First-principles data

At the PBE+D3(BJ) level, P at the S position (next to 3 V) in WVS₄ (P6̄m2, no. 187) (6.25% P) shows a unit cell dimension a of 3.154 Å, a lattice parameter c of 11.75 Å, a mean dopant–neighbour distance over the 3 closest atoms of 2.358 Å and a relative change in volume per atom of -0.560 %.
According to PBEsol, PbSn₂SSe₂ (P3̄m1, no. 164) has a unit cell dimension a of 4.188 Å and a lattice parameter c of 10.27 Å.
At the PBE level, wurtzite SiC shows a unit cell dimension a of 3.097 Å and a lattice parameter c of 5.083 Å. As measured, SiC (P63mc) has a = 3.082, c = 5.039 Å (α, hexagonal).
According to PBE+D3(BJ), ordered GaSe₀.₇₅S₀.₂₅ (Imm2, no. 44) has a unit cell dimension a of 3.736 Å, a b of 31.71 Å and a lattice parameter c of 6.465 Å.
At the PBE level, a sheet of MoS2 (under -2.4% of biaxial strain in its plane) shows a unit cell dimension a of 3.107 Å and a vertical distance between the top and bottom atoms of 3.178 Å.
According to LDA, C at the N position (site 4 of 6) in InAl₅N₆ (P3m1, no. 156) (16.7% C) has a unit cell dimension a of 3.137 Å, a lattice parameter c of 15.72 Å, a mean dopant–neighbour distance over the 4 closest atoms of 2.094 Å and a relative change in volume per atom of 1.219 %.
According to PBE, TaNb2C3 (P-3m1) has a unit cell dimension a of 3.165 Å, a lattice parameter c of 7.759 Å, a ρ of 9.939 g/cm³, an average nearest-neighbor distance ⟨dNN⟩ of 2.233 Å and a shortest interatomic distance of 2.232 Å.
According to PBE, roquesite (CuInS₂) has a unit cell dimension a of 5.584 Å and a lattice parameter c of 11.23 Å. Experimentally, it has a = 5.52 Å (298 K).